Computed values

O vacancy near the interface of orthorhombic HfO2(100) on amorphous SiO2, 4.6 Å into the amorphous SiO2 from interface 2, at a site bonded to 2 Si, Fermi level at the VBM of orthorhombic HfO2, against O2 molecules; HSE06 hybrid DFT (remark: one site in one model; not converged with the cell's size; not checked against measurements); formation energy (charge +2): 0.83 eV
CHCCH(O)CHCCH/Rh(100); RPBE//rev-vdW-DF2 (remark: the same calculation in rev-vdW-DF2 missed its lab check); formation energy (against CH4(g), H2O(g) and H2(g)): 8.45 eV
interstitial H near the HfO2/Ge(001) interface, 7.0 Å into the Ge from interface 1, the upper (001) face of Ge against HfO2, bonded to 2 Ge at charge +1, bonded to 1 Ge at charge -1, Fermi level at the VBM of Ge, against H2 molecules; HSE06 hybrid DFT (remark: one site in one model; not checked against measurements); formation energy (charge +1): 1.28 eV; formation energy (charge 0): 1.78 eV; formation energy (charge -1): 1.94 eV
interstitial H near the interface of orthorhombic Hf0.5Zr0.5O2(100) on amorphous Al2O3, 0.1 Å into the amorphous Al2O3 from interface 1, bonded to 1 O at charge +1, bonded to 2 Al at charge -1, Fermi level at the VBM of orthorhombic Hf0.5Zr0.5O2, against H2 molecules; HSE06 hybrid DFT (remark: one site in one model; the H stays a proton, with its electrons on the stack's own atoms; not checked against measurements); formation energy (charge 0): 1.99 eV
an As vacancy near the interface of pseudomorphic In0.5Al0.5As on In0.5Ga0.5As(001), 0.7 Å into the In0.5Ga0.5As from interface 1, at a site bonded to 1 Al + 1 Ga + 2 In, Fermi level at the VBM of In0.5Ga0.5As, against grey As; r2SCAN meta-GGA (remark: one site in one model; the defect moves or rebonds away from this site; not converged with the cell's size; not checked against measurements); formation energy (charge -3): 5.30 eV
Sn substituting for Si near the interface between Si4O5N2 and Si(001), 1.2 Å into the amorphous Si4O5N2 from interface 2, at a site bonded to 1 N + 3 O, Fermi level at the VBM of Si, against grey Sn and Si; HSE06 hybrid DFT (remark: one site in one model; includes a wider rearrangement of the stack; a hybrid's energy for a metal is a doubtful reference; not checked against measurements); formation energy (charge 0): 3.44 eV; formation energy (charge -2): 7.21 eV
O interstitial near the amorphous Al2O3/monolayer MoS2 interface, 0.2 Å into the monolayer MoS2 from interface 1, bonded to 1 S at charge 0, bonded to 1 Al + 1 S at charge -2, Fermi level at the VBM of monolayer MoS2, against O2 molecules; HSE06+D3(BJ) (remark: one site in one model; includes a wider rearrangement of the stack; the defect moves or rebonds away from this site; not converged with the cell's size; not checked against measurements); formation energy (charge 0): -0.73 eV
Hf(cyclo[CCHCHCHCH])Cp(NH) adsorbed on Hf/N-terminated HfN(100); r2SCAN+rVV10//rev-vdW-DF2 (remark: the same calculation in rev-vdW-DF2 missed its lab check); formation energy (against Hf(s), CH4(g), NH3(g) and H2(g)): 7.51 eV
O_i defect in amorphous In-Ga-Zn oxide, cation ratio In:Ga:Zn = 1:3:2, at a site where it rests at charge 0 as a peroxide ion, with O bonded to Ga at 1.94 Å, Ga at 2.12 Å, and O bonded to Zn at 2.02 Å, Ga at 2.16 Å, Zn at 2.19 Å, Fermi level at the conduction band minimum, against ½O2; HISS (remark: a learned potential made the glass; not checked against measurements, and a related check on crystals missed; a single hole may be bound too weakly; one site in one model; a lower form of another sort isn't counted); formation energy (charge -1): -0.70 eV
O_i defect in amorphous In-Ga-Zn oxide, cation ratio In:Ga:Zn = 2:1:3, at a site where it rests at charge 0 as a peroxide ion, with O bonded to Zn at 1.98 Å, Zn at 2.06 Å, Zn at 2.07 Å, and O bonded to Zn at 1.92 Å, In at 2.20 Å, Fermi level at the conduction band minimum, against ½O2; HSE06 hybrid DFT (remark: a learned potential made the glass; not checked against measurements, and a related check on crystals missed; one site in one model); formation energy (charge 0): 0.63 eV; formation energy (charge -2): -0.96 eV
interstitial H in amorphous SnO2, mean over 3 sites with 3 Sn around the hydroxyl's O, Fermi level at the conduction band minimum, against ½H2; HSE06 hybrid DFT (remark: a learned potential made the glass; not checked against measurements); formation energy (charge +1): -1.27 eV
N vacancy near the interface of SiO2 on Si3N4 (model 2), a-Si3N4, 2.2 Å from interface 2, 3-Si-bonded site, EF at a-Si3N4 VBM, chemical potential from the N2 molecule; HSE06 hybrid DFT (remark: one site in one model; not converged with the cell's size; not checked against measurements); formation energy (charge +3): -2.21 eV; formation energy (charge +2): 0.26 eV
V_Si near the interface of HfO2/SiO2 on Si(110), 4.4 Å into the Si from interface 4, the lower (110) face of Si against SiO2, at a site bonded to 4 Si, Fermi level at the VBM of Si, against Si; HISS (remark: one site in one model; a nearby site is lower; a lower state of another sort isn't counted; a broken-symmetry spin state; not checked against measurements); formation energy (charge 0): 4.19 eV
MoBr adsorbed on Si-terminated Mo3Si(110) precovered with 17.7 Si per nm², 1.35 nm² cell; RPBE//rev-vdW-DF2 (remark: the same calculation in rev-vdW-DF2 missed its lab check on clean surfaces; the surface itself rearranges; an adsorbed state may be short-lived; the search may have missed a lower arrangement of the layer); formation energy (against Mo(s), HBr(g) and H2(g)): -1.10 eV; change in adsorption energy from the clean surface (positive if weaker): -0.34 eV
N* on Ir(111) at an acac* precoverage of 3.1 nm⁻², 1.61 nm² cell, acac: acetylacetonate; r2SCAN+rVV10//rev-vdW-DF2 (remark: the same calculation in rev-vdW-DF2 missed its lab check on clean surfaces; the layer rearranges into a lower form than its reference; the search may have missed a lower arrangement of the layer); formation energy (against NH3(g) and H2(g)): 0.80 eV
atomic C adsorbed on Si-terminated tetragonal WSi2(112) precovered with 12.1 O per nm², 1.24 nm² cell; RPBE//rev-vdW-DF2 (remark: the same calculation in rev-vdW-DF2 missed its lab check on clean surfaces; the surface itself rearranges; the layer rearranges into a higher form than its reference, and a lower one may exist; may include a further rebuilding of the surface); formation energy (against CH4(g) and H2(g)): 2.62 eV; change in adsorption energy from the clean surface (positive if weaker): 0.16 eV